| Compound | Symmetry | Case | Theory | True tensile stress at 1% strain [GPa] | True tensile stress at 2.5% strain [GPa] | True tensile stress at 5% strain [GPa] | True tensile stress at 7.5% strain [GPa] | True tensile stress at 10% strain [GPa] | True tensile stress at 12.5% strain [GPa] |
|---|---|---|---|---|---|---|---|---|---|
| Mo2C | Pbcn | ζ-Fe2N-type structure, axes a < c < b, in tension along [001], other stresses relaxed | GGA-PBEsol | 3.96 | 9.57 | 18.0 | 25.1 | 30.7 | 34.7 |